Simulation summary

| formula | symmetry | system | method | remark | result |
|---|---|---|---|---|---|
| intermediate of the gas-phase ligand exchange Rh(cod)Cp + AlCl3 → Rh(cod)Cl + AlCpCl2 | - | singlet, with both the old and the new bonds; cod: 1,5-cyclooctadiene | ωB97M-V//ωB97X-D3(BJ) | not checked against measurements | ΔH_298 with respect to the isolated reactants -46.0 kJ mol⁻¹ |
| gas-phase reaction Ba(Me-amd)2 → Ba(Me-amd) + Me-amd | - | Me-amd: N,N'-dimethylacetamidinato | a collision-limit estimate on r²SCAN-D4//PBE0-D3(BJ) | not checked against measurements | log10(k∞,max/s⁻¹) at 200 °C -19.4; log10(k∞,max/s⁻¹) at 300 °C -12.6; log10(k∞,max/s⁻¹) at 400 °C -7.8 |
| gas-phase reaction WEt6 + H2O → WEt5(OH) + C2H6 | - | - | transition-state theory on ωB97M(2)//PBE0-D3(BJ) | not checked against measurements; the barrier from the reactants' complex may be much higher | log10 of the rate per molecule in s⁻¹ at a co-reactant partial pressure of 100 Pa and 200 °C -4.9; log10 of the rate per molecule in s⁻¹ at a co-reactant partial pressure of 100 Pa and 300 °C -3.7; log10 of the rate per molecule in s⁻¹ at a co-reactant partial pressure of 100 Pa and 400 °C -2.8 |
| W(110) surface covered by half a monolayer of oxygen on triply coordinated sites in a (2×1) pattern | - | reaction MoF6 → MoF5* + F*, slab cell with a surface area of 1.13 nm² | RPBE//r²SCAN+rVV10 | not checked against measurements; other bonds change too | ΔEr for forming the adsorbed products from the non-interacting reactants 0.27 eV |
| amorphous InGaZnO4 (cooled at 3 K/ps) | - | O atom (neighbours Ga at 1.81 Å (which has 4 O), Ga at 1.84 Å (4 O), In at 2.21 Å (6 O); H at 2.24 Å; 2.24 Å from the defect) at an O vacancy holding two H (charge 0; as two H on metals; the missing O was bonded to 2 In and 1 Zn; nearest metals In at 2.0 Å, In at 2.1 Å, Zn at 2.2 Å, Ga at 2.9 Å and Zn at 3.3 Å) | LAK ΔSCF on r²SCAN geometries | not checked against measurements; a learned potential made the glass | O 1s chemical shift in binding energy, referenced to the average of all O sites in the defect-free film -0.07 eV |
| Si4O5N2/Si(001) | - | Si dangling bond (backed by three Si, a centre of the Pb family) with N in place of the Si near the interface, located in Si, interface 1 at a distance of 0.9 Å | HSE06 | one site in one model; shallow levels aren't counted | most stable charge state over the full Si bandgap 0.00 e |
| a-SiO2 (normal density, bond-switching model) | - | one H2 molecule, static geometry at the minimum-energy site of one simulation cell, centre 3.06 Å from the closest atom of the guest-free glass, closest contact H···O = 2.77 Å | r²SCAN+rVV10 | the glass is a bond-switching model | highest harmonic frequency from the guest-only partial Hessian 4360 cm-1; 2nd highest harmonic frequency of the guest (host atoms fixed) 240 cm-1; 3rd highest harmonic eigenfrequency of the guest with the glass immobilised 190 cm-1; harmonic wavenumber ν̃ of the 4th highest guest mode in a rigid glass matrix 170 cm-1; harmonic wavenumber ν̃ of the 5th highest guest mode in a rigid glass matrix 130 cm-1 |
| SiO2 on Si0.75Ge0.25(001) coherently strained to Si | - | Si dangling bond (backed by two Si and one Ge, a model of the Pb1 centre) near the interface, 1.0 Å into the Si0.75Ge0.25 from interface 1, total charge 0, reaction: Si-H + H2O → Si-OH + H2 | RPBE | one path at one site in one model; not checked against measurements | ΔEIS relative to a lone neutral passivated DB and H2O gas 0.49 eV; ΔETS relative to a lone neutral passivated DB and H2O gas 2.46 eV |
| amorphous mixed oxide of indium, gallium and zinc in the atomic proportions 10:1:1 | - | O atom (neighbours In at 2.11 Å (which has 6 O), In at 2.12 Å (4 O), Zn at 2.13 Å (4 O), In at 2.28 Å (3 O); 3.35 Å from the defect) at an O vacancy (charge 0; the missing O was bonded to 3 In; nearest metals In at 1.3 Å, In at 1.9 Å, In at 2.5 Å, In at 3.6 Å and In at 3.6 Å) | r²SCAN with a full core hole | such values missed their lab check; a learned potential made the glass; includes a lasting rearrangement of the glass | O K-edge XANES onset shift (same atom, with defect minus without) 0.23 eV; change in oxygen K-edge X-ray absorption centroid energy from that of the same atom without the defect -0.22 eV |
| gaseous Ru(OAc)⁻ | - | quintet, anion of: (acetato)ruthenium | ωB97M-V//ωB97X-D3(BJ) | the triplet is spin-contaminated, so the true gap may differ much | triplet–quintet electronic energy gap, E(triplet) − E(quintet) 0.21 eV |
| Ru (ruthenium metal) | #194 | N_i–N_i defect pair, supercell size: 96 sites | r2SCAN | not checked against measurements; may not be converged with the k-mesh | binding energy of the lowest-energy configuration found (positive = attractive) 0.007 eV |
| amorphous In-Zn oxide (In:Zn = 1:3) | - | O atom (bonded to 4 Zn; 3.50 Å from the defect) at an O vacancy (charge 0; the missing O was bonded to 1 In and 3 Zn; nearest metals Zn at 1.6 Å, Zn at 1.8 Å, In at 1.9 Å, Zn at 3.1 Å and Zn at 3.2 Å) | r2SCAN | not checked against measurements; a learned potential made the glass; it may ionize in a larger cell; with the core hole its sign may differ | initial-state O 1s core-level shift (CLS) from the mean O binding energy in the defect-free film -0.17 eV; initial-state ΔBE(O 1s) vs. the same atom without the defect -0.16 eV |
| Hf-Be compound HfBe2 | #191 | r²SCAN geometry | r2SCAN | the lattice has imaginary phonons at 295 K in one or more functionals | average Fermi velocity 5.68 ×10⁵ m/s |
| Cu | Fm-3m | randomly placed interstitial B atoms, 2.9 per 100 lattice sites | LDA on PBEsol geometries | - | N(EF) 0.30 states/(eV atom) |
| amorphous In-Ga-Zn oxide (In:Ga:Zn = 3:1:1) | - | In atom (bonded to 5 O; 2.50 Å from the defect) at an O vacancy holding one H (charge -1; as H on metal; the missing O was bonded to 3 In and 1 Ga; nearest metals Ga at 1.4 Å, In at 2.0 Å, In at 2.5 Å, In at 3.6 Å and Ga at 3.9 Å) | r2SCAN | not checked against measurements; a learned potential made the glass; metals trap two of the electrons, and in HSE06 such forms are almost never as stable as charge +1; without the cell's charged background, about 0.2 eV higher per unit of positive charge; with the core hole its sign may differ | initial-state In 1s core-level shift (CLS) from the mean In binding energy in the defect-free film 0.61 eV; initial-state ΔBE(In 1s) vs. the same atom without the defect 0.25 eV |
| elementary step Mo(NH3)(CO)* → Mo(CO)* + NH3* on the Mo/N termination of β-Mo2N(001) | - | - | harmonic transition-state theory on r²SCAN+rVV10//rev-vdW-DF2 | the same calculation in rev-vdW-DF2 missed its lab check on barriers; the program warned about an electronic state | log10(k_rev/s⁻¹) at 300 °C, per site at unit coverages 4.7 |
| AlN(0001), with NH2 on three in four of the top Al atoms and NH3 on the rest | - | reaction NH2* + butanal → N=C4H8* + H2O, 1.00 nm² cell | rev-vdW-DF2//r²SCAN+rVV10 | r2SCAN+rVV10 missed its lab check on barriers; a higher saddle may lie on the way; a lower path may exist; other bonds change too; the polar slab has an unscreened field | transition-state level, with the zero of energy at the separated reactants 1.58 eV |
| Ta(NH3)Br5* → Ta(NH3)Br4* + Br* on the N-terminated ε-TaN(10-11) surface | - | - | harmonic transition-state theory on RPBE//rev-vdW-DF2 | the saddle is mainly another motion than the bond's breaking | 200 °C forward rate constant, log10(k/s⁻¹) 13.0; 300 °C forward rate constant, log10(k/s⁻¹) 13.1; 400 °C forward rate constant, log10(k/s⁻¹) 13.1; log10(k_rev/s⁻¹) at 300 °C, per site at unit coverages -13.4 |
| Ag (elemental silver) | #225 | O interstitial at the (111) intrinsic stacking fault | RPBE on rescaled r²SCAN geometries (VASP) | not checked against measurements | segregation energy at the lowest-energy site in the fault (negative = bound) -0.142 eV |
| 4H-silicon carbide | #186 | Cl dopant on a C site (ClC), C_h site, net magnetic moment 1 μB when the charge is +2 and 0 μB when it is +1 | HISS | the spin is unsure; such values missed their lab check | free-to-bound emission linewidth at 0 K (electron capture in charge state +2) 0.33 eV; emission FWHM at 0 K for hole capture in charge state +1 0.51 eV |
| additional N atom in a-Ti37Al27C36 | - | in the deepest energy well of each simulation box, averaged over boxes | r2SCAN | a learned potential made the glass | distance from N to the nearest host atom 1.93 Å; coordination number of N 5.7 |
| Y(OH)F(H2O)-OY(OH)2(H2O)(aq) | - | before any attack on the bond shown by the dash, its lowest tautomer has a proton moved | ωB97M-V/SMD//B3LYP-D4 | - | Y–O(leaving group) Wiberg bond index 0.48; central Y atomic charge (IAO) 1.62 e; leaving-oxygen IAO charge -0.84 e; HOMO energy -10.507 eV; orbital energy of the possibly diffuse LUMO 0.458 eV |
| amorphous In-Ga oxide (In:Ga = 2:1) | - | In atom (bonded to 5 O and 1 H; to 6 O without the defect; 2.13 Å from the defect) at an O vacancy holding two H (charge 0; as two H on metals; the missing O was bonded to 4 In; nearest metals In at 2.1 Å, In at 2.2 Å, In at 2.6 Å, In at 2.6 Å and In at 3.5 Å) | r2SCAN | not checked against measurements; a learned potential made the glass; with the core hole its sign may differ | initial-state In 1s core-level shift (CLS) from the mean In binding energy in the defect-free film 0.46 eV; initial-state ΔBE(In 1s) vs. the same atom without the defect 0.69 eV |
| hexafluoroacetylacetone (enol) adsorbed on bare anatase TiO2(101) | - | adsorbed as the whole molecule, 0.86 per square nanometre | r²SCAN+rVV10 | at best metastable, as a reacted form is lower in r2SCAN+rVV10 | net Bader charge of the adsorbate -0.12 e; ΔE_vac on adsorption 0.07 eV |